{"formula": "gaseous SnCl4(PH3)", "case": "name: tetrachloro(phosphine)tin", "xc": "r2SCAN-D4//ωB97X-D3(BJ)", "remark": "not checked against measurements", "adiabatic electron affinity (the anion is in loosely held pieces) [eV]": 2.59, "anion vertical detachment energy (the anion is in loosely held pieces) [eV]": 3.65}
{"formula": "gaseous Mg(EtCp)(OH)", "case": "name: (ethylcyclopentadienyl)(hydroxo)magnesium", "xc": "CCSD(T)//ωB97X-D3(BJ)", "remark": "not checked against measurements; the ion is at best metastable", "adiabatic electron affinity [eV]": 0.08, "anion vertical detachment energy [eV]": 0.70}